Relaxed structures from a DFT study of N on As's site at the As core of the perfect 60° dislocation in GaAs (F-43m)

They can include metastable forms and reference structures, such as a clean host or a free molecule. Learned potentials proposed many of the starting structures, and made any amorphous part.

The defect in the dipole's cell (As287Ga288N), relaxed in r2SCAN:
576
Lattice="18.9511 -19.7375 -0.8986 22.6495 19.7375 0.508 0 0 16.0337" pbc="T T T"
As 24.823 -0.431 -0.229
As 23.01 -3.711 0.013
Ga 18.294 -2.885 -0.016
Ga 25.317 -2.87 0.015
Ga 23.181 -6.175 0.142
As 16.044 -3.753 0.058
As 20.644 -16.859 0.211
Ga 23.026 -16.03 0.205
As 23.19 -13.563 0.237
As 25.609 -10.282 0.232
Ga 20.928 -9.454 0.225
As 20.873 -6.993 0.165
As 27.96 -6.923 0.207
Ga 16.261 -6.189 0.22
As 30.339 -3.434 0.19
Ga 16.123 -16.031 0.27
As 16.274 -13.577 0.329
Ga 25.556 -12.775 0.253
Ga 18.58 -12.74 0.268
As 18.623 -10.285 0.27
Ga 27.955 -9.445 0.272
Ga 30.302 -5.993 0.273
Ga 14.065 -9.48 0.388
As 14.012 -7.062 0.402
Ga 11.639 -3.033 0.438
As 11.134 -0.656 0.359
As 11.761 -10.234 0.481
Ga 32.883 -2.734 0.495
Ga 9.49 -6.363 0.626
As 9.453 -3.988 0.619
As 7.17 -7.041 0.716
As 40.429 -0.433 0.666
As 33.504 -0.311 0.737
Ga 35.915 0.455 0.695
Ga 5.268 -2.864 0.82
As 36.458 2.881 0.839
Ga 34.432 7.088 0.947
Ga 8.168 0.25 1.011
Ga 1.201 0.443 1.049
Ga 32.137 3.983 1.008
As 5.731 -0.446 1.054
As 8.83 2.691 1.115
As 29.902 3.12 1.143
As 32.129 6.372 1.059
Ga 27.562 7.081 1.242
Ga 29.812 10.293 1.167
Ga 11.355 3.436 1.263
As 11.316 5.992 1.251
Ga 13.651 6.918 1.327
As 13.659 9.442 1.276
As 27.523 9.5 1.257
Ga 16.003 10.272 1.349
Ga 22.982 10.286 1.349
Ga 25.349 13.595 1.335
Ga 25.443 3.745 1.412
As 18.407 6.154 1.408
As 25.314 6.19 1.353
Ga 20.714 6.985 1.403
As 20.675 9.448 1.375
As 23.041 12.743 1.377
As 16.067 12.762 1.355
Ga 18.429 13.561 1.398
As 25.573 16.043 1.388
As 16.253 2.834 1.465
As 23.208 2.86 1.504
Ga 18.555 3.687 1.492
As 18.629 16.027 1.46
Ga 21.007 16.866 1.468
As 14.446 -0.542 1.55
Ga 16.674 0.386 1.671
Ga 23.616 0.42 1.732
As 21.359 -0.442 1.75
As 28.274 -0.354 1.773
As 19.493 -3.718 2.015
Ga 21.775 -2.885 1.98
As 26.601 -3.658 2.064
Ga 14.919 -2.93 2.072
Ga 28.948 -2.77 2.122
Ga 30.268 0.912 2.064
Ga 19.537 -16.023 2.225
Ga 22.041 -12.739 2.243
As 22.093 -10.272 2.231
Ga 24.426 -9.462 2.228
As 17.415 -7.009 2.226
As 24.389 -6.983 2.163
Ga 19.693 -6.171 2.159
Ga 26.716 -6.14 2.187
As 17.199 -16.879 2.262
As 19.709 -13.564 2.265
Ga 15.178 -12.724 2.347
As 29.12 -10.325 2.295
Ga 17.478 -9.455 2.275
As 31.479 -6.888 2.308
As 15.194 -10.292 2.378
Ga 12.87 -6.264 2.422
As 12.739 -3.853 2.421
Ga 10.636 -9.51 2.538
Ga 33.858 -6.119 2.455
As 34.023 -3.633 2.507
As 10.613 -7.115 2.607
Ga 36.464 -2.855 2.574
Ga 6.083 -6.213 2.746
Ga 8.472 -3.105 2.734
As 36.972 -0.421 2.689
Ga 39.356 0.425 2.679
As 6.173 -3.783 2.839
Ga 32.571 0.74 2.784
Ga 35.456 3.814 2.857
As 35.528 6.241 2.933
As 2.289 -0.416 3.038
As 33.17 3.096 2.98
As 9.059 -0.743 3.078
Ga 4.669 0.424 3.065
As 5.21 2.852 3.101
Ga 7.662 3.584 3.121
Ga 30.993 7.123 3.089
As 30.963 9.523 3.146
Ga 28.758 3.908 3.167
As 7.766 6.086 3.155
As 28.716 6.315 3.228
Ga 10.141 6.88 3.234
As 12.668 2.701 3.31
As 24.114 9.457 3.348
Ga 12.489 10.316 3.26
Ga 26.395 10.308 3.278
As 26.433 12.742 3.325
Ga 13.148 0.233 3.434
As 26.595 2.914 3.423
Ga 14.988 3.635 3.425
As 14.88 6.122 3.356
As 21.882 6.16 3.413
Ga 17.208 6.967 3.398
Ga 24.161 7.008 3.361
As 17.184 9.446 3.362
Ga 19.514 10.267 3.38
As 19.581 12.734 3.397
Ga 21.914 13.568 3.391
As 22.135 16.025 3.449
Ga 24.484 16.886 3.416
As 19.764 2.857 3.522
Ga 22.037 3.704 3.493
As 17.895 -0.447 3.723
Ga 20.155 0.41 3.715
Ga 27.04 0.498 3.724
As 24.819 -0.434 3.78
As 23 -3.711 4.019
Ga 18.325 -2.883 4.009
Ga 25.31 -2.873 4.021
Ga 23.178 -6.175 4.149
As 16.087 -3.753 4.098
As 20.65 -16.865 4.217
Ga 23.032 -16.038 4.213
As 23.193 -13.57 4.244
As 25.611 -10.294 4.24
Ga 20.924 -9.454 4.231
As 20.87 -6.992 4.172
As 27.959 -6.927 4.216
Ga 16.265 -6.192 4.235
As 30.338 -3.436 4.197
Ga 16.119 -16.029 4.278
As 16.27 -13.576 4.338
Ga 25.562 -12.792 4.259
Ga 18.576 -12.738 4.275
As 18.617 -10.281 4.276
Ga 27.955 -9.449 4.281
Ga 30.301 -5.995 4.281
Ga 14.066 -9.476 4.4
As 14.01 -7.054 4.407
Ga 11.636 -3.021 4.446
As 11.137 -0.646 4.391
As 11.779 -10.276 4.523
Ga 32.881 -2.733 4.503
Ga 9.474 -6.363 4.637
As 7.163 -7.049 4.733
As 9.46 -3.984 4.743
As 40.439 -0.434 4.67
As 33.502 -0.308 4.746
Ga 35.912 0.464 4.702
As 36.451 2.893 4.846
Ga 5.192 -2.86 4.878
Ga 32.135 3.978 5.018
Ga 34.441 7.057 4.972
As 5.722 -0.447 5.078
Ga 8.148 0.312 5.07
Ga 1.213 0.435 5.053
As 8.828 2.726 5.144
As 32.129 6.366 5.07
As 29.901 3.114 5.153
Ga 27.56 7.078 5.25
Ga 29.814 10.283 5.174
Ga 11.36 3.442 5.277
As 11.317 5.995 5.261
Ga 13.652 6.92 5.337
As 13.661 9.443 5.285
As 27.522 9.497 5.266
Ga 25.343 13.588 5.347
Ga 25.442 3.743 5.422
As 18.405 6.152 5.417
As 25.312 6.188 5.362
Ga 20.711 6.983 5.412
As 20.671 9.445 5.385
Ga 16.006 10.273 5.358
Ga 22.976 10.283 5.36
As 23.036 12.74 5.388
As 16.071 12.763 5.363
Ga 18.434 13.562 5.405
As 25.525 16.039 5.424
As 16.25 2.832 5.473
As 23.208 2.859 5.514
Ga 18.552 3.685 5.502
As 18.648 16.027 5.465
Ga 21.036 16.864 5.472
As 14.442 -0.547 5.559
Ga 16.67 0.384 5.679
Ga 23.615 0.419 5.742
As 21.359 -0.443 5.76
As 28.273 -0.357 5.781
As 19.502 -3.718 6.041
Ga 21.781 -2.885 5.998
As 26.599 -3.659 6.07
Ga 14.919 -2.933 6.091
Ga 28.946 -2.772 6.128
Ga 30.268 0.907 6.076
Ga 19.538 -16.024 6.228
Ga 22.041 -12.739 6.247
As 22.093 -10.273 6.236
Ga 24.425 -9.463 6.231
As 17.417 -7.01 6.24
As 24.389 -6.984 6.168
Ga 19.695 -6.172 6.169
Ga 26.715 -6.141 6.194
As 17.2 -16.88 6.266
As 19.709 -13.565 6.269
As 29.12 -10.329 6.305
Ga 17.479 -9.456 6.288
As 31.479 -6.889 6.317
Ga 15.177 -12.722 6.358
As 15.194 -10.289 6.39
Ga 12.868 -6.26 6.429
As 12.734 -3.849 6.434
Ga 33.858 -6.12 6.461
As 34.024 -3.633 6.511
Ga 10.636 -9.507 6.555
As 10.61 -7.111 6.616
Ga 36.465 -2.855 6.572
As 36.973 -0.421 6.691
Ga 39.359 0.424 6.683
Ga 6.082 -6.214 6.767
Ga 8.47 -3.104 6.84
Ga 32.571 0.739 6.796
As 6.171 -3.785 6.863
Ga 35.456 3.812 6.878
As 33.168 3.097 6.992
As 35.529 6.237 6.965
As 9.061 -0.741 7.104
As 2.283 -0.416 7.056
Ga 4.66 0.424 7.083
As 5.207 2.851 7.117
Ga 30.994 7.122 7.098
Ga 7.66 3.584 7.155
Ga 28.759 3.907 7.176
As 7.766 6.085 7.176
As 28.717 6.314 7.236
Ga 10.141 6.875 7.247
As 30.964 9.522 7.156
As 12.664 2.696 7.323
Ga 12.489 10.314 7.269
Ga 26.395 10.306 7.287
As 26.432 12.741 7.337
Ga 13.137 0.225 7.44
As 26.596 2.914 7.431
Ga 14.984 3.63 7.435
As 14.878 6.118 7.365
As 21.881 6.159 7.422
Ga 17.205 6.965 7.408
Ga 24.16 7.007 7.371
As 17.182 9.444 7.371
As 24.114 9.456 7.357
Ga 19.512 10.266 7.39
As 19.58 12.733 7.407
Ga 21.912 13.566 7.404
As 19.761 2.854 7.531
Ga 22.035 3.702 7.503
As 22.132 16.023 7.474
Ga 24.479 16.885 7.462
As 17.89 -0.45 7.732
Ga 20.151 0.406 7.724
Ga 27.042 0.498 7.733
As 24.822 -0.434 7.788
As 23.01 -3.712 8.029
Ga 18.309 -2.885 8.027
Ga 25.317 -2.872 8.031
As 16.064 -3.753 8.129
As 20.645 -16.86 8.225
Ga 23.026 -16.031 8.222
As 25.609 -10.283 8.246
Ga 20.928 -9.455 8.239
As 20.873 -6.994 8.181
As 27.959 -6.924 8.223
Ga 16.264 -6.19 8.245
Ga 23.181 -6.177 8.157
As 30.338 -3.435 8.205
Ga 16.123 -16.032 8.285
As 16.274 -13.578 8.345
As 23.19 -13.564 8.252
Ga 25.556 -12.776 8.267
Ga 18.58 -12.741 8.282
As 18.623 -10.285 8.284
Ga 27.955 -9.446 8.288
Ga 30.301 -5.993 8.289
Ga 14.063 -9.472 8.41
As 14.01 -7.053 8.414
As 11.139 -0.651 8.42
Ga 11.627 -3.034 8.473
Ga 32.883 -2.735 8.509
As 11.766 -10.239 8.56
As 7.172 -7.044 8.748
Ga 9.488 -6.349 8.653
As 40.431 -0.434 8.679
Ga 35.916 0.455 8.709
As 33.505 -0.311 8.754
As 9.449 -3.977 8.857
Ga 5.255 -2.869 8.927
As 36.459 2.88 8.855
Ga 32.137 3.983 9.029
Ga 34.434 7.085 8.995
As 5.713 -0.447 9.097
Ga 8.139 0.262 9.107
Ga 1.202 0.442 9.063
As 32.129 6.373 9.082
As 8.822 2.689 9.174
As 29.901 3.122 9.166
Ga 29.815 10.291 9.18
Ga 11.35 3.417 9.296
As 11.314 5.98 9.273
Ga 13.647 6.911 9.347
Ga 27.563 7.08 9.258
As 13.657 9.437 9.294
As 27.525 9.499 9.275
Ga 25.444 3.745 9.43
As 18.403 6.148 9.426
As 25.314 6.19 9.371
Ga 20.71 6.982 9.422
As 20.673 9.444 9.395
Ga 16.002 10.269 9.366
Ga 22.979 10.283 9.37
As 23.038 12.741 9.399
As 16.067 12.76 9.371
Ga 18.428 13.56 9.412
Ga 25.345 13.592 9.359
As 16.245 2.824 9.483
As 23.209 2.86 9.522
Ga 18.548 3.68 9.511
As 18.63 16.026 9.472
As 25.565 16.04 9.458
Ga 21.009 16.865 9.479
As 14.429 -0.553 9.571
Ga 16.662 0.375 9.69
Ga 23.617 0.42 9.749
As 21.362 -0.443 9.767
As 28.276 -0.354 9.79
As 19.51 -3.72 10.045
Ga 21.787 -2.885 10.003
As 26.603 -3.657 10.08
Ga 14.873 -2.935 10.126
Ga 28.949 -2.769 10.137
Ga 30.269 0.913 10.082
Ga 19.537 -16.022 10.239
As 22.094 -10.271 10.246
Ga 24.425 -9.459 10.241
As 17.419 -7.014 10.246
As 24.39 -6.981 10.178
Ga 19.697 -6.174 10.178
Ga 26.717 -6.139 10.203
As 17.2 -16.88 10.276
As 19.71 -13.564 10.279
Ga 22.041 -12.737 10.257
As 29.119 -10.325 10.311
Ga 17.484 -9.459 10.294
As 31.478 -6.888 10.325
Ga 15.181 -12.724 10.365
As 15.199 -10.291 10.395
Ga 12.863 -6.251 10.426
Ga 33.856 -6.121 10.47
As 12.672 -3.851 10.495
As 34.02 -3.634 10.521
Ga 10.62 -9.439 10.597
Ga 36.459 -2.857 10.585
As 10.585 -7.021 10.682
As 36.972 -0.424 10.703
Ga 39.356 0.424 10.693
Ga 6.07 -6.224 10.78
Ga 32.572 0.737 10.801
As 6.231 -3.806 10.927
Ga 35.46 3.804 10.88
As 33.171 3.094 10.999
As 35.536 6.228 10.963
Ga 8.577 -3.233 11.099
As 2.271 -0.414 11.062
Ga 4.648 0.433 11.098
As 5.202 2.859 11.124
Ga 30.999 7.135 11.11
As 9.018 -0.811 11.163
Ga 7.651 3.607 11.154
Ga 28.76 3.918 11.187
As 7.761 6.101 11.177
As 28.722 6.327 11.246
As 30.969 9.539 11.164
As 12.648 2.652 11.341
Ga 10.14 6.88 11.251
Ga 12.488 10.315 11.276
Ga 26.399 10.305 11.298
As 26.425 12.737 11.348
As 26.599 2.921 11.44
Ga 14.97 3.606 11.445
As 14.87 6.1 11.373
As 21.884 6.16 11.431
Ga 17.198 6.955 11.415
Ga 24.163 7.008 11.38
As 17.177 9.436 11.379
As 24.117 9.456 11.367
Ga 19.507 10.261 11.397
As 19.574 12.729 11.414
Ga 21.905 13.565 11.41
Ga 13.116 0.168 11.469
As 19.765 2.855 11.539
Ga 22.038 3.704 11.51
As 22.108 16.023 11.473
Ga 24.446 16.889 11.452
As 17.897 -0.45 11.737
Ga 20.156 0.408 11.729
Ga 27.044 0.503 11.741
As 24.824 -0.431 11.797
As 23.011 -3.71 12.039
Ga 18.322 -2.883 12.026
Ga 25.318 -2.869 12.04
As 16.085 -3.763 12.114
As 20.644 -16.859 12.235
Ga 23.024 -16.027 12.232
Ga 20.929 -9.454 12.249
As 20.874 -6.993 12.19
As 27.959 -6.923 12.232
Ga 23.182 -6.174 12.167
As 30.338 -3.434 12.214
Ga 16.123 -16.032 12.294
As 23.19 -13.561 12.261
Ga 25.556 -12.775 12.277
Ga 18.58 -12.74 12.292
As 18.624 -10.284 12.294
As 25.609 -10.282 12.256
Ga 27.955 -9.445 12.296
Ga 16.263 -6.201 12.251
Ga 30.301 -5.993 12.298
As 16.276 -13.578 12.354
Ga 14.072 -9.471 12.414
As 14.006 -7.054 12.416
As 11.099 -0.736 12.431
As 11.783 -10.265 12.539
Ga 11.34 -3.17 12.514
Ga 32.881 -2.735 12.519
As 7.244 -6.951 12.749
Ga 9.488 -5.952 12.664
N 9.489 -3.962 12.716
As 40.429 -0.434 12.689
Ga 35.915 0.455 12.719
As 33.503 -0.311 12.762
Ga 5.161 -2.871 12.903
As 36.458 2.88 12.864
Ga 32.138 3.979 13.034
Ga 34.44 7.064 12.988
As 5.702 -0.45 13.099
Ga 8.129 0.333 13.107
Ga 1.199 0.443 13.072
As 32.131 6.368 13.087
As 8.822 2.739 13.164
As 29.902 3.119 13.171
Ga 29.869 10.358 13.19
Ga 11.354 3.44 13.298
As 11.315 5.993 13.277
Ga 27.581 7.115 13.267
As 13.658 9.44 13.301
As 27.566 9.545 13.282
Ga 25.452 3.759 13.438
As 18.403 6.148 13.433
As 25.331 6.21 13.378
Ga 13.65 6.916 13.352
Ga 20.709 6.981 13.429
As 20.669 9.443 13.402
Ga 16.003 10.27 13.374
Ga 22.974 10.281 13.377
As 23.028 12.738 13.406
As 16.067 12.76 13.379
Ga 18.428 13.56 13.422
Ga 25.332 13.587 13.367
As 25.5 16.038 13.446
As 16.249 2.825 13.49
As 23.216 2.869 13.53
Ga 18.551 3.682 13.517
As 18.63 16.025 13.483
Ga 21.008 16.866 13.49
As 14.441 -0.546 13.572
Ga 16.673 0.378 13.693
As 21.364 -0.438 13.775
As 28.275 -0.354 13.798
Ga 23.621 0.427 13.757
Ga 21.787 -2.881 14.013
As 19.509 -3.717 14.051
As 26.603 -3.657 14.089
Ga 14.852 -2.938 14.058
Ga 28.949 -2.77 14.147
Ga 30.269 0.911 14.092
Ga 19.537 -16.022 14.248
As 24.39 -6.981 14.188
Ga 19.697 -6.172 14.185
Ga 26.717 -6.139 14.212
As 17.2 -16.88 14.286
As 19.71 -13.563 14.289
Ga 22.041 -12.736 14.267
As 22.094 -10.27 14.256
As 29.12 -10.324 14.32
Ga 17.484 -9.459 14.304
Ga 24.425 -9.459 14.251
As 17.42 -7.013 14.255
As 31.478 -6.888 14.333
Ga 15.181 -12.724 14.372
As 15.199 -10.291 14.403
As 12.667 -3.882 14.415
Ga 10.611 -9.441 14.524
Ga 12.871 -6.283 14.454
Ga 33.857 -6.121 14.479
As 34.02 -3.634 14.53
Ga 8.656 -3.257 14.46
As 10.575 -7.021 14.572
Ga 36.459 -2.857 14.595
As 36.971 -0.424 14.712
Ga 39.355 0.424 14.703
Ga 6.083 -6.2 14.762
As 6.285 -3.782 14.803
Ga 32.572 0.738 14.811
Ga 35.46 3.805 14.889
As 9.086 -0.837 15.038
As 33.171 3.095 15.007
As 35.535 6.23 14.969
As 2.269 -0.413 15.071
Ga 4.646 0.433 15.095
As 5.203 2.859 15.13
Ga 30.997 7.132 15.111
Ga 7.653 3.609 15.164
Ga 28.76 3.916 15.191
As 7.761 6.102 15.188
As 30.964 9.535 15.173
As 12.671 2.698 15.337
As 28.72 6.324 15.252
Ga 10.14 6.882 15.261
Ga 12.489 10.316 15.284
Ga 26.404 10.314 15.299
As 26.437 12.747 15.349
As 26.598 2.92 15.448
As 14.879 6.119 15.381
As 21.885 6.162 15.437
Ga 17.206 6.965 15.424
Ga 24.164 7.012 15.385
As 17.181 9.444 15.387
As 24.121 9.461 15.37
Ga 19.51 10.266 15.406
As 19.575 12.732 15.424
Ga 21.905 13.566 15.42
Ga 13.151 0.228 15.459
As 19.764 2.856 15.546
Ga 14.989 3.632 15.451
Ga 22.038 3.705 15.518
As 22.106 16.024 15.487
Ga 24.442 16.89 15.468
As 17.893 -0.447 15.746
Ga 20.154 0.408 15.738
Ga 27.043 0.502 15.749
